Computed values

Q: What does PBEsol + Kubo-Greenwood give for randomly distributed Li vacancies in cubic Al1 Li1 (#227) (mean over directions with stationary atoms, defect-to-lattice-site ratio 6.2:100, or 12% of the lithium positions) (remark: not checked against measurements; over 15% unsure, as the sampled cells differ; the extrapolation to zero broadening is over 20% unsure; the cells have too few levels near the Fermi level for a sure extrapolation; unreliable and perhaps mostly an artifact, as the method gives even the perfect crystal a sizable resistivity)?
A: The electrical resistivity in the T → 0 limit is 11.8 μΩ·cm and the residual resistivity per unit defect concentration is 1.9 μΩ cm per % of sites.